First-principles data

We ran SevenNet-l3i5 (machine-learned potential) on CSi3O8 (Fmm2, no. 42) (remark: without LO-TO splitting) and found that its highest optical phonon frequency at Γ is 1305 1/cm.